Simulation summary

At the PBE0-D3(BJ)/SMD//B3LYP-D4 level, Si-N bond rupture at Si(NH2)2-NH in the Si(NH2)2NH(SiH2NH)3 ring by F⁻ in aqueous solution, as a cluster model of SiN_x (3 additional explicit water molecules, 1 M etchant, associative mechanism) (remark: this method missed its lab check; the change with temperature is unreliable; ωB97M-V's Si-N barriers are far below those from measured etch rates) shows a log10 of the Eyring rate per bond in s⁻¹ (80 °C, 1 mol/L of etchant) of -1.6.
At the DD-r2SCAN level, a N_O center in α-aluminium oxide (N↑ − N↓ equivalent to 1 μB at q = 0 and 0 μB at q = -1) (remark: such values missed their lab check) shows a relaxation energy (charge 0, from the geometry of charge -1) of 1.59 eV, a Huang Rhys factor (charge 0, from the geometry of charge -1) of 22, an effective phonon energy (charge 0, along the 0/-1 configuration coordinate) of 66 meV, a relaxation energy (charge -1, from the geometry of charge 0) of 1.61 eV, a Huang Rhys factor (charge -1, from the geometry of charge 0) of 21 and an effective phonon energy (charge -1, along the 0/-1 configuration coordinate) of 69 meV.
At the DFT-r2SCAN level, interstitial O in hexagonal La2O3 (P-3m1) (net spin 0 μB at charge +2 and 1 μB at charge +1, in a metastable form at charge +1) (remark: one charge is never the lowest (negative U); one vibration describes it poorly; such values missed their lab check) shows an effective phonon energy (charge +2, along the +2/+1 configuration coordinate) of 51 meV and an effective phonon energy (charge +1, along the +2/+1 configuration coordinate) of 23 meV.
At the TASK level, a near-interface H interstitial at SiO2 on GaN(1-100) (1.3 Å deep on the GaN side of interface 2, q = +1 bonds to 1 N, q = -1 bonds to 3 Ga) (remark: one site in one model; a metastable level in HSE06; the H stays a proton, with its electrons on the stack's own atoms; its depth differs with its charge; the same calculation in HSE06 missed its lab check) shows a transition level above valence band of GaN (0/-1) of 2.41 eV.